DFT results

According to r²SCAN, an O atom (bonded to 2 In and 1 Ga; 3.35 Å from the defect) at an O vacancy (charge +2; the missing O was bonded to 1 In and 2 Ga; nearest metals Ga at 1.9 Å, Ga at 2.3 Å, In at 2.5 Å, In at 3.0 Å and Ga at 3.2 Å) in amorphous In-Ga-Zn oxide (In:Ga:Zn = 2:3:1) (remark: such values missed their lab check; a learned potential made the glass) has a ¹⁷O quadrupole coupling C_Q (eQV_zz/h) of 4.05 MHz and an electric-field-gradient (EFG) asymmetry η of 0.05.
According to LAK on r2SCAN geometries, an O atom (bonded to 1 In and 3 Zn; 3.95 Å from the defect) at interstitial H (charge +1; as a hydroxyl; nearest metals Zn at 2.4 Å, In at 2.8 Å, In at 2.8 Å, In at 2.9 Å and In at 3.2 Å) in amorphous InZnO_x (In/Zn = 2/1) (remark: such values missed their lab check; a learned potential made the glass) has a ¹⁷O quadrupole coupling C_Q (eQV_zz/h) of -1.54 MHz.
According to HSE06 on r2SCAN geometries, an O atom (bonded to 2 Ga and 1 Zn; to 2 Ga and 2 Zn without the defect; 2.38 Å from the defect) at interstitial H (charge +1; as a hydroxyl; nearest metals Zn at 2.3 Å, Ga at 2.3 Å, Zn at 2.4 Å, Ga at 2.6 Å and Ga at 2.6 Å) in amorphous GaZnO_x (Ga/Zn = 1/1) (remark: such values missed their lab check; a learned potential made the glass) has a ¹⁷O quadrupole coupling C_Q (eQV_zz/h) of 3.68 MHz.
According to r²SCAN, an O atom (bonded to 2 In, 1 Ga and 1 Zn at 1.98 to 2.25 Å) in In-Ga-Zn oxide (amorphous, 3:2:1 metal atomic ratio) (pristine structure from quench run 5) (remark: such values missed their lab check; a learned potential made the glass; the sign means little, as η is near 1) has a ¹⁷O quadrupole coupling C_Q (eQV_zz/h) of -1.95 MHz and an electric-field-gradient (EFG) asymmetry η of 0.97.
At the r²SCAN level, an O atom (neighbours Ga at 1.84 Å (which has 3 O), Ga at 2.11 Å (4 O), Ga at 2.16 Å (6 O), Ga at 2.19 Å (5 O); 2.23 Å from the defect) at an O vacancy holding one H (charge -1; as H on metal; the missing O was bonded to 1 In and 3 Ga; nearest metals Ga at 1.8 Å, Ga at 2.0 Å, In at 2.5 Å, Ga at 2.5 Å and Ga at 3.1 Å) in In-Ga-Zn oxide (amorphous, 1:4:1 metal atomic ratio) (remark: such values missed their lab check; a learned potential made the glass; metals trap two of the electrons, and in HSE06 such forms are almost never as stable as charge +1; the sign means little, as η is near 1) shows a ¹⁷O quadrupole coupling C_Q (eQV_zz/h) of -2.31 MHz and an electric-field-gradient (EFG) asymmetry η of 0.91.
At the LAK on r2SCAN geometries level, an O atom (bonded to 2 In and 1 Ga; 2.87 Å from the defect) at interstitial H (charge -1; as H on metal; nearest metals Ga at 1.5 Å, Ga at 2.7 Å, Ga at 2.9 Å, In at 3.2 Å and Ga at 3.3 Å) in amorphous In-Ga oxide (In:Ga = 1:5) (remark: such values missed their lab check; a learned potential made the glass; usually not the lowest form at this charge; includes a lasting rearrangement of the glass) shows a ¹⁷O quadrupole coupling C_Q (eQV_zz/h) of 4.36 MHz.
At the HSE06 on r2SCAN geometries level, an O atom (bonded to 3 Ga; 2.85 Å from the defect) at interstitial H (charge +1; as a hydroxyl; nearest metals Ga at 2.3 Å, Ga at 2.4 Å, In at 2.8 Å, Ga at 2.9 Å and In at 3.0 Å) in amorphous In-Ga-Zn oxide (In:Ga:Zn = 1:2:1) (remark: such values missed their lab check; a learned potential made the glass; includes a lasting rearrangement of the glass; the sign means little, as η is near 1) shows a ¹⁷O quadrupole coupling C_Q (eQV_zz/h) of 5.81 MHz.
At the LAK on r2SCAN geometries level, an O atom (bonded to 2 In and 1 Zn; 2.89 Å from the defect) at an O vacancy holding one H (charge +1; as H on metal; the missing O was bonded to 3 In and 1 Zn; nearest metals Zn at 1.9 Å, In at 2.1 Å, In at 2.2 Å, In at 2.8 Å and Zn at 3.0 Å) in In-Ga-Zn oxide (amorphous, 5:1:3 metal atomic ratio) (remark: such values missed their lab check; a learned potential made the glass) shows a ¹⁷O quadrupole coupling C_Q (eQV_zz/h) of 4.58 MHz.
At the HSE06 on r2SCAN geometries level, an O atom (bonded to 3 In and 1 Zn; 2.95 Å from the defect) at an O vacancy holding two H (charge 0; as two H on metals; the missing O was bonded to 2 In and 1 Zn; nearest metals Zn at 2.0 Å, In at 2.2 Å, In at 2.5 Å, Zn at 2.7 Å and In at 3.5 Å) in amorphous InZnO_x (In/Zn = 5/1) (remark: such values missed their lab check; a learned potential made the glass; includes a lasting rearrangement of the glass) shows a ¹⁷O quadrupole coupling C_Q (eQV_zz/h) of -3.34 MHz.
According to HSE06 on r2SCAN geometries, an O atom (bonded to 2 In and 1 Ga; 2.74 Å from the defect) at interstitial H (charge -1; as H on metal; nearest metals In at 1.7 Å, Ga at 2.4 Å, Ga at 2.9 Å, In at 2.9 Å and In at 3.2 Å) in In-Ga-Zn oxide (amorphous, 3:1:1 metal atomic ratio) (remark: such values missed their lab check; a learned potential made the glass; usually not the lowest form at this charge) has a ¹⁷O quadrupole coupling C_Q (eQV_zz/h) of -3.40 MHz.
According to HSE06 on r2SCAN geometries, an O atom (bonded to 2 In and 2 Ga; 2.97 Å from the defect) (the higher in coupling of 2 such) at interstitial H (charge -1; as a hydroxyl; nearest metals Zn at 2.7 Å, Ga at 2.7 Å, Ga at 2.9 Å, In at 2.9 Å and Ga at 3.2 Å) in amorphous In-Ga-Zn oxide (In:Ga:Zn = 1:3:2) (remark: such values missed their lab check; a learned potential made the glass; metals trap two of the electrons, and in HSE06 such forms are almost never as stable as charge +1) has a ¹⁷O quadrupole coupling C_Q (eQV_zz/h) of 1.37 MHz.
According to HSE06 on r2SCAN geometries, an O atom (neighbours Zn at 1.98 Å (which has 3 O), In at 2.09 Å (5 O), In at 2.18 Å (6 O), In at 2.18 Å (4 O); 2.59 Å from the defect) at an O vacancy holding one H (charge +1; as H on metal; the missing O was bonded to 2 In and 2 Zn; nearest metals Zn at 1.8 Å, In at 2.0 Å, In at 2.5 Å, Zn at 2.7 Å and In at 3.5 Å) in In-Ga-Zn oxide (amorphous, 2:1:3 metal atomic ratio) (remark: such values missed their lab check; a learned potential made the glass) has a ¹⁷O quadrupole coupling C_Q (eQV_zz/h) of -1.71 MHz and an electric-field-gradient (EFG) asymmetry η of 0.54.